At the r²SCAN shifted to the HSE06 gap level, LiGaSe2 (space group Pna21, #33) shows a n∞ of 2.31, an electronic dielectric constant of 5.34, a refractive index at a wavelength of 589 nm of 2.44, an optical birefringence (λ → ∞) of 0.019, a double refraction for 589 nm light of 0.029 and an Abbe number of 13.

According to r²SCAN shifted to the HSE06 gap, HgGe(PO4)2 (space group C2/m, #12) has a n∞ of 1.71, an electronic dielectric constant of 2.92, a refractive index at a wavelength of 589 nm of 1.73, an optical birefringence (λ → ∞) of 0.095, a double refraction for 589 nm light of 0.103 and an Abbe number of 58.